First-principles data

Within r2SCAN+rVV10 with HSE06 band edges, SrCl$_2$(110) on top of ZrS$_3$(001) is found to have a VBM of SrCl$_2$ relative to ZrS$_3$ of -0.658 eV and a CBM of SrCl$_2$ relative to ZrS$_3$ of 4.02 eV. Within r2SCAN+rVV10 with HSE06 band edges, BaZrO$_3$(110) on top of Ba$_2$BiSbO$_6$(11$\bar{2}$0) is found to have a VBM of BaZrO$_3$ relative to Ba$_2$BiSbO$_6$ of -1.57 eV and a CBM of BaZrO$_3$ relative to Ba$_2$BiSbO$_6$ of 0.408 eV. Within r2SCAN+rVV10 with HSE06 band edges, R-3m RbYS2(0001) on Cmcm La3TaO7(110) is found to have a VBM of RbYS$_2$ relative to La$_3$TaO$_7$ of -0.0376 eV and a CBM of RbYS$_2$ relative to La$_3$TaO$_7$ of -1.74 eV. F-43m GaP(110) on Pmc21 AlGaN2(100) [wurtzite (11-20)] was studied in r2SCAN+rVV10 with HSE06 band edges, where its VBM of GaP relative to AlGaN$_2$ equals 1.57 eV and its CBM of GaP relative to AlGaN$_2$ equals -0.607 eV. Within r2SCAN+rVV10 with HSE06 band edges, monoclinic HfZrO$_4$(001) [ferroelectric hafnia (100)] on top of SiO$_2$(001) [P4$_1$2$_1$2] is found to have a VBM of HfZrO$_4$ relative to SiO$_2$ of 1.61 eV and a CBM of HfZrO$_4$ relative to SiO$_2$ of -0.225 eV. Within r2SCAN+rVV10 with HSE06 band edges, BaTe(100) on top of KInTe$_2$(110) is found to have a VBM of BaTe relative to KInTe$_2$ of -0.561 eV and a CBM of BaTe relative to KInTe$_2$ of -0.127 eV. Within r2SCAN+rVV10 with HSE06 band edges, SrF$_2$(110) on top of La$_2$TiO$_5$(100) is found to have a VBM of SrF$_2$ relative to La$_2$TiO$_5$ of -2.68 eV and a CBM of SrF$_2$ relative to La$_2$TiO$_5$ of 1.29 eV. Within r2SCAN+rVV10 with HSE06 band edges, P3121 AlPO4(0001) on P63/mmc MoTe2(0001) is found to have a VBM of AlPO$_4$ relative to MoTe$_2$ of -3.08 eV and a CBM of AlPO$_4$ relative to MoTe$_2$ of 3.55 eV. Within r2SCAN+rVV10 with HSE06 band edges, Fm-3m Mg2Ge(110) on I41/amd HfSiO4(101) is found to have a VBM of Mg$_2$Ge relative to HfSiO$_4$ of 5.09 eV and a CBM of Mg$_2$Ge relative to HfSiO$_4$ of -1.78 eV. Pnma CaTiO3(010) on Pnma Ca2GeO4(010) was studied in r2SCAN+rVV10 with HSE06 band edges, where its VBM of CaTiO$_3$ relative to Ca$_2$GeO$_4$ equals 0.101 eV and its CBM of CaTiO$_3$ relative to Ca$_2$GeO$_4$ equals -1.43 eV. R-3m AgInO2(01-12) on P63/mmc ScAl3C3(10-14) was studied in r2SCAN+rVV10 with HSE06 band edges, where its VBM of AgInO$_2$ relative to ScAl$_3$C$_3$ equals -1.41 eV and its CBM of AgInO$_2$ relative to ScAl$_3$C$_3$ equals -0.522 eV. Within r2SCAN+rVV10 with HSE06 band edges, BaO(100) on top of KCl(100) is found to have a VBM of BaO relative to KCl of 3.02 eV and a CBM of BaO relative to KCl of -0.343 eV.